DFT results

## TiPd$_{2}$ in I4/mmm
r2SCAN results
mean atomic volume: 15.2 A^3/atom

## SrMgCuF8 in Cm
PBEsol results
E$_{f}$: -2.41 eV per atom

## Hf$_{2}$NbVN$_{4}$(010) in Cm, film thickness 7.8 Å
PBEsol results
surface energy per unit area: 2.76 J/m^2

## ordered Cs$_{0.5}$K$_{0.5}$TlSe$_{2}$ in I422
r2SCAN results
harmonic average of the effective mass of holes over crystal directions: 0.678 m0
G$_{H}$: 11.06 GPa
Young's modulus E in the Hill approximation: 28.05 GPa
alloy formation enthalpy from the I4/mcm parent compounds KTlSe$_{2}$ and CsTlSe$_{2}$: 13.08 meV atom⁻¹
polycrystalline Poisson's ratio ν (Hill average): 0.268
polycrystalline longitudinal sound velocity: 2.470 km/s